First-principles data

r2SCAN meta-GGA run on monoclinic La2MgPt2Zn3 (Cm), (100) slab, La termination above MgZn finished: work function = 2.6 eV
r2SCAN meta-GGA run on YPdPtSi2 (P4/nmm), (001) surface, ending in Y over Pt finished: work function = 2.9 eV
r2SCAN meta-GGA run on L12-ordered CoPt3, (100) slab, CoPt termination above 2 Pt finished: work function = 5.1 eV
r2SCAN meta-GGA run on monoclinic La5Ti2O12 (C2/m), (11-2) slab, TiO4 termination above O and 5 La finished: work function = 5.3 eV
r2SCAN meta-GGA run on cubic FeIr3 (Pm-3m), (110) slab, FeIr termination above 2 Ir finished: work function = 4.8 eV
r2SCAN meta-GGA run on hexagonal PrCuPb (P63/mmc), (11-24) slab, PrCuPb termination above PrCuPb finished: work function = 3.6 eV
r2SCAN meta-GGA run on hexagonal Zr5CuBi3 (P63/mcm), (0001) slab, a half-occupied layer of Zr2Cu termination above Zr3Bi3 finished: work function = 3.3 eV
r2SCAN meta-GGA run on hexagonal Ba5Ga5Sn (P-6m2), (10-11) slab, BaGa termination above Ba finished: work function = 2.2 eV
r2SCAN+rVV10 run on tetragonal Sr2Bi (I4/mmm), (101) slab, Sr termination above Bi finished: work function = 2.3 eV
r2SCAN meta-GGA run on A15 V3Ge, (110) slab, V termination above V and V finished: work function = 3.7 eV
r2SCAN meta-GGA run on rhombohedral Sr6Nb7O21 (R-3), (11-20) slab, NbO termination above 2 O finished: work function = 3.9 eV
r2SCAN meta-GGA run on half-Heusler MgNiBi (F-43m), (100) slab, MgBi termination above Ni finished: work function = 3.9 eV
r2SCAN meta-GGA run on tetragonal BaSrZn (I4mm), (103) slab, a half-occupied layer of Sr termination above Ba finished: work function = 2.5 eV
r2SCAN meta-GGA run on rhombohedral CoNi3 (R-3m), (10-11) slab, Ni termination above Co finished: work function = 4.7 eV
r2SCAN meta-GGA run on rhombohedral Zr2Ru3Sb2 (R3m), (10-11) slab, a half-occupied layer of Sb termination above Zr finished: work function = 3.6 eV
r2SCAN meta-GGA run on orthorhombic CuIrSiS4 (Imma), (101) slab, Si termination above Cu finished: work function = 5.1 eV
r2SCAN meta-GGA run on α-MgPd3 (I4/mmm), (001) slab, MgPd termination above 2 Pd finished: work function = 4.3 eV
r2SCAN meta-GGA run on La5Rh2 (C2/c), (001) surface, ending in LaRh over La finished: work function = 3.0 eV
r2SCAN meta-GGA run on orthorhombic HfZr5N3 (Cmmm), (110) slab, Zr termination above Zr, N, Zr and Zr finished: work function = 3.8 eV
r2SCAN meta-GGA run on orthorhombic Ag3SeF2 (Immm), (010) slab, Ag3SeF2 termination above Ag3SeF2 finished: work function = 5.3 eV
r2SCAN meta-GGA run on tetragonal Sc4AsS3 (I4/mmm), (101) slab, a half-occupied layer of ScS termination above ScS and ScAs finished: work function = 2.7 eV
r2SCAN meta-GGA run on orthorhombic ScZr2Cu3Al3 (Amm2), (011) slab, Zr termination above Cu finished: work function = 3.5 eV
r2SCAN meta-GGA run on YbCoC2 (Amm2), (111) surface, ending in C over C and Yb finished: work function = 3.9 eV
r2SCAN meta-GGA run on monoclinic Ce4Ni6Al23 (C2/m), (20-1) slab, Al termination above Al and Al finished: work function = 4.2 eV
r2SCAN meta-GGA run on tetragonal Mg5Rh4Au (P4/mmm), (001) slab, Mg termination above Rh finished: work function = 3.2 eV
r2SCAN meta-GGA run on monoclinic V7Al45 (C2/m), (001) slab, Al termination above 2 Al and 3 Al finished: work function = 4.2 eV
r2SCAN meta-GGA run on L12 FePt3 (Pm-3m), (110) slab, a half-occupied layer of FePt termination above 2 Pt finished: work function = 5.0 eV
r2SCAN meta-GGA run on tetragonal Sr4Fe3RuO12 (P4/mmm), (001) slab, Sr2O2 termination above Fe2O4 finished: work function = 2.9 eV
r2SCAN meta-GGA run on rhombohedral CeMg2Ni9 (R-3m), (10-11) slab, a half-occupied layer of Ce termination above Ni finished: work function = 3.3 eV
r2SCAN meta-GGA run on hexagonal La5Ge3 (P63/mcm), (0001) slab, a half-occupied layer of La termination above La3Ge3 finished: work function = 2.1 eV
r2SCAN meta-GGA run on hexagonal ScCo3Si2 (P6/mmm), (0001) slab, ScSi2 termination above 3 Co finished: work function = 4.7 eV
r2SCAN meta-GGA run on monoclinic NiRh2Se4 (C2/m), (20-1) slab, Se termination above Rh, Se and Ni finished: work function = 5.2 eV